DFT results

| formula | symmetry | functional | remark | result |
|---|---|---|---|---|
| FeV3(PO4)6 | R3 | r²SCAN+U | - | effective hole mass parallel to the ab plane 25 m_0; mh* along c 3.5 m_0 |
| Ca8As5At | I-4 | r²SCAN+rVV10 | - | avg. Bader vol. (Ca) 14.8 Å³; avg. Bader vol. (As) 41.3 Å³; avg. Bader vol. (At) 44.8 Å³ |
| K2(PF6)Br | C2/m | HSE06 | - | theoretical band-gap energy 5.95 eV |
| ordered KBr0.75Cl0.25 | Cmmm | r²SCAN+rVV10 | - | conduction-band effective mass 0.40 m_0 |
| V3B2 | P4/mbm | r2SCAN | metallic, and in good metals electrons carry most of the heat | carrier thermal conductivity at 300 K according to the Wiedemann–Franz law 75 W/(m K); bulk modulus divided by modulus of rigidity 1.26; longitudinal acoustic velocity 9.68 km/s; transverse speed of sound 6.01 km/s; mean sound speed 6.63 km/s; θD 923 K; theoretical minimum κL 2.6 W/(m K) |
| Li3Mg2OsO6 | C2/m | r²SCAN shifted to the HSE06 gap | - | optical absorption edge at 1 μm⁻¹ (direct transitions only) 2.93 eV; theoretical excess of the optical onset over the energy gap 0.17 eV; optical absorption edge at 10 μm⁻¹ (direct transitions only) 3.14 eV; direct optical absorption coefficient α at λ = 589 nm 0.00 per μm; ideal solar cell efficiency for a 0.5 μm thick absorber with direct absorption only 4.3 % |
| YCr6S8 | R-3 | r2SCAN | - | volume scaling exponent of the magnetic moment 0.58; modulus of hydrostatic compression 65.4 GPa |
| Hf2ON2 | P1 | r2SCAN | - | Hf 5d PDOS per atom integrated over occupied states 1.9; mean energy of the filled hafnium 5d states measured from the valence band edge -3.38 eV; O 2p PDOS per atom integrated over occupied states 5.0; mean energy of the filled oxygen 2p states measured from the valence band edge -4.14 eV; N 2p PDOS per atom integrated over occupied states 4.2; mean energy of the filled nitrogen 2p states measured from the valence band edge -2.24 eV |